Computed values

As dangling bond (backed by one As, one Ga and one In) with O in place of the As near the interface of Al2O3 on As-terminated In0.5Ga0.5As(001), 0.9 Å below the upper Al$_{2}$O$_{3}$/As-terminated In$_{0.5}$Ga$_{0.5}$As(001) interface (interface 1), in the In$_{0.5}$Ga$_{0.5}$As by HISS (remark: one site in one model; includes a wider rearrangement of the stack; not checked against measurements) -> passivation reaction energy (negative if exothermic) exchanging atoms with O2 molecules and grey As (Fermi level at mid-gap of In0.5Ga0.5As) -1.49 eV